Relaxed structures from a DFT study of interstitial Na at the C core of the Frank partial of vacancy type in SiC (P63mc)

They can include metastable forms and reference structures, such as a clean host or a free molecule. Learned potentials proposed many of the starting structures, and made any amorphous part.

The defect in the dipole's cell (C360NaSi360, charge +1), relaxed in r2SCAN:
721
Lattice="15.9459 -19.0004 0.0069 16.0182 19.0004 0.1043 0 0 12.3107" pbc="T T T"
Si 19.478 -8.416 0.045
C 14.218 -6.498 0.034
Si 16.001 -5.93 0.047
C 10.746 -3.729 0.033
Si 7.099 5.785 0.041
C 7.122 7.681 0.045
C 19.493 -6.533 0.056
Si 21.248 -5.855 0.062
C 16.057 -4.062 0.065
C 21.267 -3.992 0.076
Si 12.589 -3.353 0.05
Si 17.817 -3.435 0.077
C 17.898 -1.564 0.104
C 12.767 -1.531 0.074
Si 11.079 -0.88 0.06
Si 16.163 -0.938 0.091
Si 21.369 -0.911 0.124
C 11.16 0.916 0.065
C 16.137 0.927 0.11
Si 9.387 1.1 0.054
Si 14.404 1.545 0.085
C 8.99 2.894 0.052
C 14.291 3.405 0.079
C 19.486 3.421 0.119
Si 10.747 3.758 0.062
Si 21.242 3.987 0.126
Si 16.031 4.055 0.094
C 10.688 5.609 0.061
C 21.27 5.847 0.1
C 16.008 5.929 0.087
Si 12.46 6.376 0.072
Si 17.769 6.571 0.095
C 12.471 8.253 0.069
C 17.77 8.465 0.088
Si 10.663 8.685 0.058
Si 15.994 9.08 0.079
Si 19.539 1.551 0.174
C 21.275 0.917 0.269
C 7.522 -0.2 0.905
C 25.259 0.462 1.349
C 16.752 -16.736 1.527
C 13.225 -14.038 1.525
Si 15.02 -13.48 1.542
C 9.729 -11.109 1.531
Si 13.285 -10.827 1.547
C 7.952 -8.399 1.524
Si 11.527 -8.164 1.544
C 6.188 -5.662 1.523
Si 7.994 -5.207 1.532
C 8.02 -3.261 1.541
C 2.657 -2.876 1.51
Si 4.499 -2.26 1.515
Si 24.236 -1.103 1.531
C 4.392 -0.294 1.498
C 8.874 -0.01 1.52
Si 0.737 0.339 1.5
Si 27.178 0.529 1.498
C 6.246 2.538 1.543
Si 2.619 2.92 1.536
C 18.595 -14.162 1.559
Si 20.37 -13.438 1.572
C 15.041 -11.565 1.557
C 20.389 -11.534 1.582
Si 18.597 -10.964 1.574
C 18.601 -9.074 1.581
C 13.276 -8.938 1.556
C 23.931 -8.736 1.593
Si 16.835 -8.447 1.574
Si 22.125 -8.289 1.592
C 16.86 -6.562 1.585
C 22.129 -6.425 1.599
C 11.545 -6.286 1.55
Si 18.624 -5.928 1.597
Si 13.363 -5.846 1.57
Si 23.876 -5.704 1.593
C 18.665 -4.058 1.614
C 13.431 -3.998 1.588
C 23.855 -3.885 1.589
Si 15.213 -3.424 1.604
Si 20.413 -3.399 1.621
Si 9.856 -3.01 1.558
Si 25.508 -2.974 1.59
C 29.115 -2.934 1.582
C 15.319 -1.56 1.628
C 10.035 -1.171 1.571
Si 13.601 -0.926 1.616
C 30.866 -0.302 1.586
C 13.604 0.918 1.633
Si 11.877 1.504 1.619
C 27.356 2.518 1.583
Si 29.173 3.028 1.607
C 11.68 3.317 1.608
Si 8.017 3.36 1.577
C 16.891 3.437 1.639
Si 23.87 3.795 1.575
Si 13.414 3.988 1.619
C 8.016 5.25 1.584
C 23.928 5.64 1.595
C 13.37 5.839 1.614
C 18.637 5.931 1.637
Si 25.748 5.995 1.615
Si 9.774 6.108 1.597
Si 15.126 6.536 1.624
Si 20.411 6.506 1.636
C 9.798 7.987 1.597
Si 7.984 8.391 1.587
C 15.125 8.423 1.618
C 20.417 8.389 1.628
Si 23.994 8.711 1.623
Si 13.332 8.941 1.609
Si 18.658 9.08 1.626
C 13.325 10.841 1.601
C 18.651 10.983 1.62
Si 11.517 11.3 1.593
Si 22.217 11.416 1.628
Si 16.868 11.638 1.611
C 11.505 13.214 1.587
C 16.859 13.566 1.604
Si 13.225 14.088 1.587
Si 18.66 14.19 1.614
Si 14.97 16.758 1.589
C 20.506 -1.54 1.656
Si 18.749 -0.935 1.651
Si 6.074 0.628 1.708
C 18.699 0.928 1.701
Si 16.963 1.561 1.66
C 22.085 3.359 1.67
Si 18.637 4.055 1.653
Si 22.165 1.515 1.85
Si 24.474 1.273 2.832
C 14.026 -16.689 3.043
C 1.661 -0.309 3.042
Si 3.458 0.34 3.044
Si 15.85 -16.085 3.066
C 15.902 -14.162 3.082
Si 17.695 -13.53 3.099
Si 12.374 -13.302 3.064
C 17.714 -11.616 3.11
C 12.383 -11.391 3.082
Si 15.94 -10.961 3.1
Si 21.26 -10.855 3.128
Si 10.638 -10.584 3.071
C 15.944 -9.07 3.108
C 21.259 -8.975 3.129
C 10.611 -8.696 3.078
Si 14.189 -8.373 3.098
Si 19.479 -8.418 3.124
Si 24.806 -8.034 3.133
Si 8.861 -7.876 3.061
C 14.218 -6.498 3.108
C 19.493 -6.535 3.135
C 24.81 -6.164 3.132
C 8.86 -5.978 3.06
Si 16 -5.93 3.124
Si 21.248 -5.856 3.14
Si 10.69 -5.599 3.083
Si 26.531 -5.266 3.132
Si 5.345 -4.938 3.062
C 16.056 -4.062 3.141
C 10.747 -3.735 3.093
Si 12.587 -3.356 3.122
Si 23.003 -3.311 3.126
C 26.502 -3.338 3.127
C 5.396 -2.964 3.075
Si 28.162 -2.334 3.115
C 12.739 -1.529 3.141
C 23.166 -1.416 3.1
Si 11.039 -0.895 3.127
C 28.053 -0.271 3.064
Si 29.941 0.358 3.117
C 11.058 0.899 3.139
Si 9.249 1.012 3.078
C 3.545 2.287 3.077
C 8.959 2.856 3.116
Si 5.327 3.081 3.093
C 24.69 3.089 3.095
Si 26.535 3.32 3.127
Si 10.728 3.741 3.139
C 5.34 4.979 3.114
C 10.68 5.599 3.138
Si 7.106 5.782 3.125
Si 23.07 6.321 3.143
Si 12.455 6.371 3.149
C 7.124 7.677 3.127
C 12.469 8.25 3.146
Si 10.662 8.684 3.138
C 10.669 10.564 3.132
C 15.982 10.984 3.149
Si 14.181 11.552 3.139
C 14.158 13.495 3.13
Si 15.939 14.191 3.138
C 15.91 16.121 3.133
Si 17.728 16.762 3.145
C 21.267 -3.992 3.154
Si 17.816 -3.435 3.155
Si 7.258 -2.523 3.239
C 17.897 -1.563 3.184
Si 16.161 -0.938 3.172
Si 21.369 -0.911 3.203
C 16.135 0.928 3.197
Si 14.401 1.544 3.178
C 14.289 3.404 3.163
C 19.487 3.421 3.197
Si 21.243 3.988 3.204
Si 16.029 4.055 3.175
C 26.595 5.24 3.151
C 21.271 5.847 3.176
C 16.007 5.928 3.166
Si 17.768 6.571 3.173
C 23.075 8.193 3.157
C 17.769 8.465 3.164
Si 21.323 8.95 3.163
Si 15.994 9.079 3.157
C 21.313 10.843 3.162
Si 19.551 11.592 3.159
C 19.553 13.523 3.157
C 21.275 0.917 3.348
Si 19.54 1.552 3.254
Si 6.118 0.543 3.986
C 7.478 -0.773 4.191
C 25.261 0.462 4.426
C 16.761 -16.74 4.608
C 18.601 -14.172 4.641
C 13.225 -14.039 4.602
Si 15.02 -13.482 4.619
C 15.041 -11.567 4.634
C 9.731 -11.113 4.607
Si 13.287 -10.83 4.624
C 13.279 -8.941 4.632
C 7.953 -8.415 4.598
Si 11.53 -8.172 4.618
C 11.549 -6.294 4.622
Si 13.365 -5.849 4.645
C 6.188 -5.695 4.602
Si 8.02 -5.33 4.624
Si 9.891 -3.09 4.649
C 2.639 -2.889 4.59
Si 4.464 -2.304 4.581
Si 24.237 -1.103 4.609
C 4.422 -0.307 4.561
C 8.803 -0.234 4.596
Si 0.755 0.337 4.585
Si 27.18 0.529 4.575
C 6.291 2.4 4.609
Si 2.631 2.912 4.621
Si 20.381 -13.463 4.668
C 20.394 -11.551 4.669
Si 18.601 -10.972 4.654
C 18.604 -9.079 4.659
C 23.932 -8.74 4.671
Si 16.836 -8.449 4.651
Si 22.127 -8.291 4.67
C 16.859 -6.564 4.663
C 22.13 -6.427 4.677
Si 18.624 -5.93 4.674
Si 23.877 -5.704 4.671
C 18.664 -4.059 4.691
C 13.432 -4 4.66
C 23.856 -3.885 4.667
C 8.082 -3.467 4.667
Si 15.211 -3.424 4.679
Si 20.412 -3.399 4.699
Si 25.508 -2.974 4.667
C 29.116 -2.933 4.66
C 15.305 -1.559 4.702
C 20.505 -1.54 4.734
C 10.031 -1.25 4.658
Si 13.58 -0.93 4.69
Si 18.748 -0.935 4.729
C 30.877 -0.302 4.667
C 13.558 0.914 4.706
Si 11.811 1.484 4.694
Si 16.963 1.561 4.74
C 27.357 2.518 4.66
Si 29.174 3.027 4.685
Si 8.02 3.318 4.655
C 11.66 3.301 4.686
C 16.891 3.437 4.718
C 22.086 3.359 4.748
Si 23.87 3.795 4.653
Si 13.399 3.98 4.697
Si 18.637 4.055 4.731
C 8.019 5.222 4.662
C 23.928 5.64 4.671
C 13.363 5.832 4.692
C 18.636 5.931 4.715
Si 25.749 5.992 4.691
Si 9.771 6.097 4.676
Si 15.121 6.532 4.701
Si 20.411 6.504 4.713
C 9.798 7.98 4.675
Si 7.984 8.385 4.668
C 15.123 8.42 4.695
C 20.417 8.387 4.704
Si 23.994 8.701 4.697
Si 13.331 8.938 4.686
Si 18.658 9.076 4.702
C 13.325 10.839 4.678
C 18.65 10.979 4.695
Si 11.518 11.299 4.671
Si 22.21 11.392 4.704
Si 16.866 11.634 4.688
C 11.506 13.214 4.664
C 16.855 13.56 4.681
Si 13.226 14.088 4.665
Si 18.652 14.176 4.692
Si 14.973 16.757 4.667
C 18.699 0.929 4.78
Si 22.167 1.515 4.927
Si 24.475 1.272 5.909
C 14.026 -16.69 6.119
Si 15.851 -16.086 6.143
Si 12.375 -13.305 6.142
Si 10.643 -10.595 6.15
Si 8.873 -7.921 6.143
C 8.885 -6.054 6.145
Si 5.331 -4.982 6.141
Na 6.129 -0.562 6.118
C 1.699 -0.312 6.128
C 28.053 -0.272 6.14
C 15.901 -14.164 6.159
Si 17.695 -13.535 6.176
C 17.713 -11.621 6.187
C 12.387 -11.396 6.16
Si 15.94 -10.963 6.177
Si 21.265 -10.861 6.204
C 15.945 -9.071 6.185
C 21.261 -8.979 6.206
C 10.622 -8.713 6.157
Si 14.19 -8.374 6.176
Si 19.481 -8.421 6.201
Si 24.807 -8.035 6.21
C 14.217 -6.499 6.186
C 19.494 -6.537 6.212
C 24.811 -6.165 6.209
Si 16 -5.931 6.201
Si 21.249 -5.856 6.217
Si 10.702 -5.632 6.168
Si 26.531 -5.267 6.209
C 16.054 -4.062 6.218
C 21.267 -3.993 6.231
C 10.772 -3.772 6.183
Si 12.598 -3.369 6.204
Si 17.814 -3.435 6.232
Si 23.003 -3.312 6.203
C 26.502 -3.338 6.205
C 5.381 -3.005 6.153
Si 28.162 -2.334 6.192
C 12.733 -1.54 6.223
C 23.166 -1.416 6.177
Si 11.028 -0.923 6.213
Si 16.152 -0.938 6.247
Si 3.514 0.354 6.152
Si 29.942 0.358 6.193
Si 9.166 0.93 6.208
C 10.994 0.87 6.22
Si 14.38 1.54 6.247
C 3.559 2.269 6.163
C 8.938 2.813 6.203
Si 5.372 2.94 6.19
C 24.689 3.09 6.173
Si 26.535 3.319 6.205
C 14.283 3.4 6.237
Si 10.709 3.723 6.219
C 5.365 4.897 6.192
C 26.595 5.239 6.229
C 10.673 5.587 6.217
Si 7.111 5.752 6.205
C 16.004 5.926 6.243
Si 23.07 6.318 6.221
Si 12.45 6.365 6.228
Si 17.767 6.569 6.25
C 7.126 7.659 6.204
C 12.468 8.246 6.224
C 23.076 8.189 6.236
C 17.769 8.463 6.242
Si 10.662 8.68 6.215
Si 21.322 8.941 6.242
Si 15.993 9.076 6.234
C 10.669 10.562 6.209
C 21.309 10.83 6.241
C 15.981 10.981 6.227
Si 14.181 11.551 6.217
Si 19.545 11.578 6.237
C 14.157 13.494 6.207
C 19.541 13.505 6.235
Si 15.937 14.189 6.217
C 15.909 16.121 6.211
Si 17.728 16.758 6.228
Si 7.301 -2.789 6.257
C 17.891 -1.563 6.259
Si 21.37 -0.91 6.28
C 16.121 0.927 6.269
Si 19.543 1.552 6.33
C 19.488 3.421 6.274
Si 21.244 3.987 6.281
Si 16.025 4.052 6.251
C 21.271 5.847 6.254
C 21.278 0.918 6.425
C 25.26 0.462 7.503
C 16.761 -16.741 7.682
C 18.601 -14.175 7.715
C 13.225 -14.04 7.68
Si 15.02 -13.483 7.696
Si 20.385 -13.477 7.727
C 15.041 -11.568 7.711
C 20.395 -11.559 7.734
C 9.732 -11.116 7.687
Si 18.602 -10.975 7.727
Si 13.288 -10.832 7.702
C 18.605 -9.082 7.735
C 13.281 -8.944 7.712
C 23.932 -8.741 7.747
Si 16.837 -8.451 7.729
C 7.954 -8.424 7.686
Si 22.128 -8.291 7.746
Si 11.532 -8.179 7.702
C 16.859 -6.564 7.74
C 11.554 -6.301 7.712
Si 13.368 -5.852 7.728
C 6.188 -5.716 7.68
Si 23.877 -5.704 7.748
Si 8.036 -5.403 7.692
C 13.436 -4.004 7.746
C 23.856 -3.885 7.744
C 8.118 -3.584 7.7
Si 9.904 -3.116 7.729
Si 25.508 -2.974 7.744
C 2.631 -2.896 7.667
C 29.114 -2.934 7.737
Si 4.453 -2.313 7.707
Si 24.237 -1.103 7.686
C 4.433 -0.324 7.743
C 30.875 -0.303 7.739
Si 0.753 0.336 7.66
Si 27.179 0.529 7.652
C 27.356 2.517 7.737
Si 2.632 2.908 7.7
Si 23.87 3.795 7.731
C 8.021 5.206 7.747
Si 7.985 8.382 7.742
Si 11.517 11.298 7.748
C 11.505 13.213 7.742
Si 13.225 14.087 7.743
Si 14.97 16.756 7.745
C 22.13 -6.427 7.754
Si 18.624 -5.93 7.751
C 18.664 -4.059 7.767
Si 15.213 -3.425 7.759
Si 20.412 -3.399 7.775
C 15.302 -1.56 7.78
C 20.505 -1.54 7.81
C 10.044 -1.271 7.762
Si 13.575 -0.933 7.769
Si 18.748 -0.935 7.803
C 8.812 -0.253 7.796
C 13.544 0.911 7.778
Si 11.788 1.473 7.767
Si 16.964 1.561 7.809
C 6.302 2.345 7.766
Si 29.174 3.027 7.761
Si 8.022 3.292 7.758
C 11.655 3.293 7.758
C 16.892 3.437 7.791
C 22.085 3.359 7.826
Si 13.395 3.975 7.771
Si 18.638 4.054 7.807
C 23.927 5.639 7.751
C 13.361 5.829 7.769
C 18.636 5.93 7.792
Si 25.749 5.99 7.771
Si 9.77 6.091 7.755
Si 15.119 6.53 7.778
Si 20.411 6.503 7.792
C 9.798 7.976 7.753
C 15.123 8.418 7.773
C 20.418 8.385 7.785
Si 23.993 8.695 7.782
Si 13.33 8.937 7.763
Si 18.657 9.074 7.782
C 13.325 10.838 7.755
C 18.649 10.975 7.777
Si 22.205 11.378 7.785
Si 16.865 11.632 7.767
C 16.852 13.557 7.76
Si 18.649 14.171 7.771
C 7.475 -0.939 7.933
C 18.7 0.929 7.853
Si 22.167 1.515 8.005
Si 6.172 0.425 8.342
Si 7.27 -2.615 9.045
Si 24.475 1.273 8.987
C 14.025 -16.69 9.195
Si 15.849 -16.086 9.219
C 15.9 -14.163 9.234
Si 12.375 -13.304 9.22
C 12.386 -11.395 9.238
Si 10.642 -10.593 9.229
C 10.62 -8.711 9.239
Si 8.871 -7.912 9.234
C 8.882 -6.04 9.242
Si 5.34 -4.963 9.215
C 5.391 -2.994 9.209
C 1.658 -0.314 9.208
C 28.052 -0.272 9.217
Si 3.459 0.328 9.247
C 3.547 2.271 9.246
Si 17.693 -13.531 9.25
C 17.713 -11.618 9.262
Si 15.939 -10.962 9.254
Si 21.262 -10.858 9.275
C 15.945 -9.071 9.263
C 21.26 -8.977 9.28
Si 14.19 -8.374 9.255
Si 19.48 -8.419 9.278
Si 24.806 -8.034 9.287
C 14.218 -6.499 9.268
C 19.494 -6.535 9.289
C 24.81 -6.165 9.286
Si 16.001 -5.931 9.28
Si 21.248 -5.856 9.294
Si 10.7 -5.624 9.255
Si 26.531 -5.267 9.287
C 16.056 -4.062 9.297
C 21.267 -3.992 9.308
C 10.768 -3.762 9.275
Si 12.597 -3.366 9.287
Si 17.816 -3.435 9.309
Si 23.003 -3.311 9.281
C 26.502 -3.338 9.283
Si 28.161 -2.334 9.27
C 17.895 -1.564 9.335
C 12.74 -1.538 9.312
C 23.166 -1.416 9.254
Si 11.036 -0.914 9.306
Si 16.158 -0.938 9.321
Si 29.94 0.358 9.269
C 11.014 0.879 9.319
C 16.133 0.927 9.336
Si 14.398 1.542 9.308
C 8.956 2.817 9.301
Si 5.345 3.018 9.282
C 24.689 3.089 9.251
Si 26.535 3.319 9.283
C 14.289 3.402 9.308
Si 10.718 3.725 9.298
Si 16.029 4.054 9.325
C 5.35 4.939 9.268
C 26.595 5.239 9.308
C 10.676 5.589 9.295
Si 7.108 5.766 9.277
C 21.27 5.847 9.333
C 16.006 5.927 9.32
Si 23.07 6.318 9.302
Si 12.452 6.367 9.305
Si 17.768 6.57 9.328
C 7.124 7.668 9.278
C 12.468 8.247 9.302
C 23.075 8.189 9.32
C 17.77 8.463 9.321
Si 10.662 8.681 9.291
Si 21.322 8.943 9.325
Si 15.993 9.077 9.312
C 10.669 10.562 9.286
C 21.31 10.833 9.326
C 15.981 10.982 9.305
Si 14.18 11.551 9.294
Si 19.548 11.584 9.316
C 14.155 13.493 9.285
C 19.548 13.511 9.311
Si 15.935 14.188 9.295
C 15.903 16.118 9.289
Si 17.717 16.756 9.308
Si 21.369 -0.911 9.357
Si 9.18 0.931 9.362
Si 19.541 1.551 9.406
C 19.487 3.421 9.351
Si 21.243 3.987 9.359
C 21.276 0.917 9.502
C 25.259 0.462 10.581
Si 8.007 -5.265 10.739
C 8.052 -3.363 10.689
C 2.641 -2.888 10.737
Si 0.736 0.337 10.741
Si 6.138 0.456 10.695
Si 27.178 0.529 10.73
C 16.751 -16.737 10.76
C 18.594 -14.165 10.79
C 13.225 -14.039 10.758
Si 15.02 -13.481 10.774
Si 20.371 -13.444 10.803
C 15.041 -11.566 10.789
C 20.389 -11.538 10.809
C 9.73 -11.113 10.766
Si 18.598 -10.966 10.804
Si 13.286 -10.829 10.78
C 18.602 -9.075 10.813
C 13.278 -8.941 10.79
C 23.931 -8.737 10.824
C 7.951 -8.412 10.768
Si 16.835 -8.447 10.806
Si 22.126 -8.29 10.823
Si 11.53 -8.17 10.782
C 16.859 -6.562 10.818
C 22.129 -6.425 10.832
C 11.55 -6.292 10.795
Si 18.624 -5.929 10.829
Si 13.366 -5.849 10.808
C 6.19 -5.681 10.755
Si 23.877 -5.704 10.825
C 18.665 -4.059 10.845
C 13.435 -4.001 10.826
C 23.855 -3.885 10.821
Si 15.215 -3.425 10.838
Si 9.876 -3.049 10.798
Si 25.508 -2.974 10.822
C 29.113 -2.935 10.816
Si 4.471 -2.282 10.752
Si 24.236 -1.103 10.764
Si 13.599 -0.929 10.844
C 4.381 -0.322 10.789
C 30.865 -0.303 10.82
C 13.598 0.915 10.842
Si 11.867 1.497 10.823
C 6.274 2.43 10.845
C 27.356 2.518 10.815
Si 2.618 2.917 10.776
Si 29.173 3.027 10.839
Si 8.02 3.332 10.826
C 11.679 3.312 10.83
Si 23.87 3.795 10.809
Si 13.412 3.986 10.845
C 8.015 5.233 10.821
C 23.928 5.639 10.829
C 13.369 5.837 10.846
Si 25.748 5.993 10.849
Si 9.772 6.101 10.83
C 9.797 7.983 10.829
Si 7.984 8.389 10.818
Si 13.332 8.94 10.841
C 13.325 10.84 10.833
Si 11.517 11.299 10.825
Si 16.866 11.635 10.844
C 11.505 13.214 10.82
C 16.855 13.561 10.836
Si 13.225 14.087 10.821
Si 18.653 14.181 10.846
Si 14.968 16.757 10.824
Si 20.412 -3.399 10.853
C 15.318 -1.561 10.856
C 20.506 -1.54 10.888
C 10.044 -1.215 10.865
Si 18.749 -0.935 10.881
C 18.699 0.928 10.93
Si 16.963 1.56 10.886
C 16.891 3.437 10.869
C 22.085 3.358 10.904
Si 18.637 4.054 10.885
C 18.636 5.931 10.87
Si 15.125 6.535 10.856
Si 20.411 6.504 10.871
C 15.125 8.422 10.851
C 20.417 8.387 10.865
Si 23.993 8.703 10.864
Si 18.658 9.077 10.86
C 18.65 10.98 10.855
Si 22.214 11.402 10.862
C 8.847 -0.129 10.994
Si 22.166 1.515 11.083
C 7.48 -0.574 11.714
Si 24.475 1.272 12.065
Si 7.228 -2.537 12.179
C 14.022 -16.689 12.274
Si 15.846 -16.083 12.297
C 15.899 -14.16 12.313
Si 17.692 -13.527 12.328
Si 12.374 -13.301 12.298
C 17.713 -11.614 12.34
C 12.383 -11.39 12.316
Si 15.939 -10.96 12.332
Si 10.636 -10.581 12.306
C 15.944 -9.069 12.341
C 10.608 -8.691 12.314
Si 14.189 -8.372 12.333
Si 8.858 -7.862 12.303
C 8.852 -5.953 12.304
Si 10.688 -5.591 12.327
Si 5.338 -4.937 12.291
C 5.381 -2.968 12.282
Si 28.16 -2.334 12.348
C 23.166 -1.416 12.332
C 1.662 -0.305 12.28
C 28.049 -0.272 12.296
Si 3.475 0.346 12.296
Si 29.935 0.358 12.348
C 3.537 2.289 12.312
Si 5.322 3.064 12.329
C 24.69 3.089 12.329
C 5.334 4.979 12.334
Si 21.259 -10.85 12.354
C 21.258 -8.971 12.359
Si 24.806 -8.033 12.365
C 24.81 -6.164 12.364
Si 26.53 -5.266 12.365
Si 23.003 -3.311 12.359
C 26.501 -3.338 12.36
Si 26.535 3.32 12.361
C 26.595 5.24 12.385
Si 23.069 6.32 12.379
C 23.074 8.192 12.397
Si 21.323 8.952 12.401
C 10.669 10.565 12.364
C 21.313 10.847 12.401
C 15.982 10.985 12.383
Si 14.181 11.553 12.372
Si 19.55 11.592 12.393
C 14.158 13.495 12.363
C 19.55 13.521 12.387
Si 15.939 14.192 12.372
C 15.91 16.122 12.367
Si 17.731 16.766 12.382
